Calculated properties

La5YSc2O12 (P1) by SG4 => excess enthalpy over a mechanical mixture of R-3 Y3ScO6 and R-3 La3ScO6 6.517 meV/atom
LaY5Sc2O12 (P1) by SG4 => excess enthalpy over a mechanical mixture of R-3 Y3ScO6 and R-3 La3ScO6 7.175 meV/atom